{"compound": "silicon (111) capped with CH3, one group per top silicon atom", "system": "one impact of a neutral 50 eV Ar atom, θi = 0°, impact parameters 1.03 Å to H (2.3 Å above the top) and 1.30 Å to H (2.3 Å above the top), T = 0 K, depth zero at the host's topmost atom and positive inward", "method": "r²SCAN molecular dynamics", "remark": "one trajectory, not a mean", "rise in potential energy 327.4 fs into the simulation [eV]": 25.40}
{"compound": "rearranged form of amorphous HfO2 with F, then modified (O replaced by 2 F: 1.7 per nm²)", "system": "recoil ejection of HfF from the surface, simulated at 0 K in a 1.19 nm² cell, one trajectory: HfF (1 Hf-O and 6 Hf-F bonds to the surface, Hf 1.76 Å below the highest atom) kicked as a whole along the outward normal with 16.27 eV", "method": "r²SCAN molecular dynamics", "remark": "may be off, as the trajectory didn't conserve energy well; a learned potential made the glass", "rise in potential energy 14.39 fs into the simulation [eV]": 1.33, "rise in potential energy 28.76 fs into the simulation [eV]": 3.32, "rise in potential energy 43.95 fs into the simulation [eV]": 5.55, "rise in potential energy 63.66 fs into the simulation [eV]": 6.78, "rise in potential energy 88.55 fs into the simulation [eV]": 6.90, "rise in potential energy 115.1 fs into the simulation [eV]": 8.64}